Calculated properties

Calculations on Ta₂O₅ (tantalum pentoxide) in #65 (+1.5% (001) biaxial strain) with GGA-PBE yield a reciprocal of the direction-averaged inverse hole effective mass of 2.264 m_0, a strain energy of 10.06 meV per atom and a mean biaxial stress (tension positive) of 7.667 GPa.
Calculations on ordered Hf₀.₅Zr₀.₅O₂ in #115 with GGA-PBEsol (remark: doubtful) yield a reciprocal of the direction-averaged inverse hole effective mass of 1.652 m_0.